Calculated properties

Formula & Space group & Case & Method & Remark & Result \\
\hline
H transfer to the surface, SiHOC(CF3)(CHC(CF3)(O))* → SiOC(CF3)(CHC(CF3)(O))* + H*, on Ir(100) & - & - & RPBE//rev-vdW-DF2 & the barrier may be far too high, as the top wasn't joined to the reactant; no saddle, as the path falls straight to the products & barrier along the proposed path, relative to the adsorbed reactant 0.64 eV \\
wurtzite AlN & P6_3mc & O_N-O_N pair, charge -1, spin 1/2, about C1 symmetry, nucleus: Al with 1 O at 1.80 Å, 2 N at 1.90 to 1.91 Å and 1 Al at 2.54 Å, 2.9 Å from the atom with the most spin & PBEsol on HSE06 geometries & this charge is never the stable one & quadrupole coupling constant C_Q(²⁷Al) -3.15 MHz; local spin population from Voronoi analysis 0.159 electrons \\
rutile GeO2 & P42/mnm & Mo on Ge's site, charge +1, spin 1/2, about D2h symmetry, nucleus: O with 3 Ge at 1.87 to 1.91 Å, 4.42 Å from the atom with the most spin, mean of 8 alike & DD-PBE0 on HSE06 geometries & - & ¹⁷O A_iso -0.81 MHz; ¹⁷O dipolar hyperfine coupling T (A∥ = a_iso + 2T) -0.38 MHz; ¹⁷O quadrupole coupling constant 8.01 MHz; local spin population from Voronoi analysis 0.001 electrons \\
gaseous Al(OH)3 & - & name: trihydroxoaluminium & G0W0@ωB97X-D3(BJ)//ωB97X-D3(BJ) & not checked against measurements & BE of occupied level 2 (levels counted from the highest, degeneracies grouped) 13.0 eV; BE of occupied level 3 (levels counted from the highest, degeneracies grouped) 13.0 eV; BE of occupied level 4 (levels counted from the highest, degeneracies grouped) 17.2 eV; BE of occupied level 5 (levels counted from the highest, degeneracies grouped) 18.1 eV; BE of occupied level 6 (levels counted from the highest, degeneracies grouped) 30.9 eV \\
luzonite Ga3AlAs4 & P-43m & Ag_Ga center, chemically ordered alloy & DD-RSH-CAM & a charge may not be stable & zero-phonon energy for electron capture at a centre of charge -1 1.10 eV; reorganization energy for electron capture by the q = -1 defect 0.11 eV; mean phonon energy E_ph for capture of an electron by the -1 charge state 26 meV; Huang–Rhys factor (lower bound) for electron capture in the -1 charge state 4.2; classical electron capture barrier for charge state -1 2.24 eV; luminescence peak if a centre of charge -1 captures an electron radiatively 0.99 eV \\
unpassivated Co(0001) surface & - & reaction AlMe2* → AlMe* + Me* (further dissociation; following AlMe3 → AlMe2* + Me*; the grafted Al is bonded to three Co of the surface), surface supercell of 0.84 nm² & RPBE//r2SCAN+rVV10 & not checked against measurements & forward activation energy, maximum minimum-to-transition-state rise 0.26 eV; activation energy of the reverse reaction 0.47 eV \\
In at the coincidence interface of Rh(111) with Al-terminated α-Al2O3(0001) & - & one solute atom per 0.75 nm², matched at 3:1 surface cells, rotated by 30°, Al2O3 strained by -2.2% and -2.2% & DFT (PBEsol) & the same calculation in r2SCAN missed its lab check; an idealized interface, with no sites tried inside the Al2O3; the cell's two interfaces act on each other across the thin layer; a lower structure may exist; a lower, rearranged form isn't counted & Rice-Wang embrittlement energy per solute atom, signed negative for embrittlers and positive for cohesion enhancers, solute ending up on the Rh fracture surface -1.21 eV \\
F diffusion along the coincidence interface of Cu(111) with bcc Ta(110) & - & surface cell ratio 14:10, misorientation 10.2°, Ta strain ε1 = 3.1%, ε2 = -2.7% & DFT (r2SCAN) & this method missed its lab check; an idealized interface & activation energy Q for diffusion parallel to [-101], incl. any defect formation 1.33 eV; activation energy Q for diffusion parallel to [1-21], incl. any defect formation 1.33 eV; activation energy difference relative to bulk diffusion, along the easiest direction 0.23 eV; activation energy in the easiest direction minus the bulk value, plus the segregation energy -1.42 eV \\
Al3Ir & P6_3/mmc & unsupported (10-10) film with a thickness of 0.83 nm, made, 7 atomic planes, both outermost planes Al, [1-210] transport at 300 K & RPBE on rescaled r2SCAN geometries & not checked against measurements & conductance per unit width in the ballistic limit 3.64 G₀/nm; G_ballistic/A 0.335 ×10¹⁵ S/m²; ratio of ballistic conductance per cross-sectional area to that of the bulk 1.29; electrical conductivity normalized to the bulk value for the same constant relaxation time 1.47 \\
bare anatase-phase TiO2 (101) substrate & - & O atom (bonded to C; one of 4 alike) of intact adsorbed W(CO)6, adsorption density 0.86 nm⁻² & PBEsol ΔSCF on r2SCAN+rVV10 geometries & its lab check passed, but had no case like this & O 1s binding energy (referenced to the vacuum level of the adsorbate-free surface, calibrated to one measured line) 539.37 eV; O 1s CLS relative to the substrate component 3.70 eV \\
TiN/o-HfO2/TiN stack in short circuit ((001)-oriented Pca2_1 film, Ti-terminated (111) electrodes) & - & 8 cation planes thick, rock-salt TiN strained to fit the film, abrupt single-domain model, polarization counted from cubic fluorite, with 1/2 O removed and 1/2 F added for each outermost cation at its top interface, polarized away from the top interface, at the interface that the polarization points away from & r2SCAN+rVV10 & not checked against measurements & interfacial F–Ti contact density (F in the film, Ti in the electrode) 5.1 per nm²; shortest contact distance between film F and electrode Ti atoms 2.01 Å; avg. contact length, film F to electrode Ti 2.14 Å; interfacial O–Ti contact density (O in the film, Ti in the electrode) 10.2 per nm²; shortest contact distance between film O and electrode Ti atoms 2.04 Å; avg. contact length, film O to electrode Ti 2.10 Å \\
near-interface O vacancy in Al2O3/In0.5Ga0.5As(110) & - & 2.5 Å into the amorphous Al2O3 from interface 2, the lower (110) face of In0.5Ga0.5As against Al2O3, at a site bonded to 3 Al & TASK & one site in one model; includes a wider rearrangement of the stack; not converged with the cell's size; a lower structure may be missing; the same calculation in HSE06 missed its lab check & (+2/0) charge transition level above the VBM of In0.5Ga0.5As 0.16 eV \\
tetragonal rutile SnO2 & - & H_i-In_Sn pair, charge +1, spin 1/2, about C1 symmetry, nucleus: In with 6 O at 2.06 to 2.31 Å, part of the defect, 2.3 Å from the atom with the most spin & hybrid DFT (HSE06) & - & NQCC of ¹¹⁵In 221 MHz; η 0.12; local spin population from Voronoi analysis -0.005 electrons; integrated s spin density inside the atomic PAW sphere -0.002 electrons; p-orbital spin population in the atom's PAW sphere -0.004 electrons; d-projected spin magnetization within the atom's PAW sphere -0.001 electrons \\
RuSi & Pm-3m & Br_i center, at 1 bar Br2, assuming no compound formation & DFT (r2SCAN) & not checked against measurements; the small cell strains the interstitial, raising its energy & base-10 logarithm of the solid solubility of bromine at 100 °C in atoms per matrix atom -152.2; base-10 logarithm of the solid solubility of bromine at 400 °C in atoms per matrix atom -86.3; base-10 logarithm of the solid solubility of bromine at 800 °C in atoms per matrix atom -55.5 \\
gas-phase dissociative electron attachment e⁻ + Mo(NtBu)Me → Mo(NtBu)⁻ + CH3 & - & - & CCSD(T)//ωB97X-D3(BJ) & not checked against measurements; some of this molecule's thresholds have a large triples correction & thermochemical threshold at 0 K 1.98 eV \\
protonolysis channel of the gas-phase TaBr5 + CH3CH(CH3)OH reaction leading to Ta(CH3CH(CH3)O)Br4 + HBr & - & - & transition-state theory with Eckart tunneling on PBE0-D3(BJ)//ωB97X-D3(BJ) & the same calculation in ωB97M-V missed its lab check on rates; overstated, as the saddle lies below the reactants & base-10 logarithm of the limiting high-pressure rate constant k_∞ in cm³ molecule⁻¹ s⁻¹ at 100 °C -13.3; base-10 logarithm of the limiting high-pressure rate constant k_∞ in cm³ molecule⁻¹ s⁻¹ at 200 °C -13.8; base-10 logarithm of the limiting high-pressure rate constant k_∞ in cm³ molecule⁻¹ s⁻¹ at 300 °C -14.0; base-10 logarithm of the limiting high-pressure rate constant k_∞ in cm³ molecule⁻¹ s⁻¹ at 400 °C -14.2 \\
amorphous GaZnO_x (Ga/Zn = 1/5) & - & Ga atom (with a share of the trapped electrons; neighbours O at 1.87, 1.90 and 1.94 Å; nearest metal Ga at 2.51 Å; 1.76 Å from the defect) at an O vacancy (charge 0; the missing O was bonded to 2 Ga and 1 Zn; nearest metals Ga at 1.6 Å, Ga at 1.8 Å, Zn at 2.5 Å, Zn at 3.0 Å and Zn at 3.4 Å) & LAK ΔSCF on r2SCAN geometries & not checked against measurements; a learned potential made the glass & Ga 2p core-level binding energy shift relative to the Ga average in the defect-free film -0.26 eV \\
a shorted capacitor of polar (Pca21) Hf0.5Zr0.5O2 (001) between Ta-ended TaN(111) electrodes & - & 8 cation planes thick, ordered alloy, rock-salt TaN strained to fit the film, abrupt single-domain model, polarization counted from cubic fluorite, with 1 O added for each outermost cation at its top interface, polarized away from the top interface & PBEsol on r2SCAN+rVV10 geometries & not checked against measurements & through-thickness electric field in the film (positive along P, negative against it) 4.8 MV/cm \\
C & Fd-3m & Vac_C-As_C pair, net magnetization 2 μB (q = +1), 1 μB (q = 0) & DFT (r2SCAN) & such values missed their lab check & relaxation energy in charge state +1, from the equilibrium geometry of charge state 0 0.05 eV; S (q = +1, from the q = 0 geometry) 0.49; effective phonon energy ħΩ in charge state +1, along the +1/0 configuration coordinate 109 meV; effective phonon energy ħΩ in charge state 0, along the +1/0 configuration coordinate 107 meV \\
TaB2 & P6/mmm & Zn migration by the vacancy mechanism, on Ta's site, paired with a vacancy of Ta & optB86b-vdW on r2SCAN geometries & the same calculation in r2SCAN missed its lab check; an upper bound & activation energy for diffusion with a frozen-in vacancy concentration 5.18 eV \\
initially bare Nb(110), after adsorbing 4.3 N per nm² & - & 0.92 nm² cell & r2SCAN+rVV10 & - & mean Bader charge of added N bonded to 5 Nb -1.64 e; mean bonded N-Nb interatomic distance, added N attached to 5 Nb 2.190 Å \\
bare (001) surface of monoclinic HfO2 & - & surface Hf atom (bonded to 4 O, and to O and F of the adsorbate; 0.8 Å below the adsorbate-free surface's top heavy atom) beside intact adsorbed hexafluoroacetylacetone (enol), adsorption density 0.95 nm⁻² & HSE06 ΔSCF on r2SCAN+rVV10 geometries & its lab check passed, but had no case like this; the surface is metastable, as it has a lower form; at best metastable, as a reacted form is lower; a bond of the surface opens; less sure for a transition metal in a compound & Hf 4f7/2 CLS relative to the substrate component 0.35 eV \\
transition state of the gas-phase reaction Ru(C2H5)Cp(CO)2 + SiH3OH → Ru(OSiH3)Cp(CO)2 + C2H6 & - & singlet path, step 2 of 2; second reactant: a molecular model of a lone silanol, in its smallest model; surface modeled: silica & ωB97X-D3(BJ) & - & Ru–C distance (bond broken in the reaction) 3.61 Å; ruthenium-carbon bond order from Mayer analysis for the bond that the reaction breaks 0.03; H–O distance (bond broken in the reaction) 2.79 Å; hydrogen-oxygen bond order from Mayer analysis for the bond that the reaction breaks 0.00; Ru-O internuclear distance for the bond formed in going from reactants to products 2.51 Å; Mayer bond order of the Ru–O bond formed in the reaction 0.06 \\
Rh(acac)(cod)/H2O thermal ALD process for Rh on Rh(211) & - & doses: 10 Pa for 2 s then 100 Pa for 10 s, with 5 s purges, acac: acetylacetonate, cod: 1,5-cyclooctadiene & a mean-field microkinetic model on optB88-vdW//rev-vdW-DF2 (worse than guessing on published processes) & this model missed its lab check; every site acts as a step edge in the model; the precursor already loosens a ligand as it lands; the model has no sink for the precursor's carbon, so any that stays limits growth & minimum ALD-window substrate temperature (50–400 °C scanned) 225 °C \\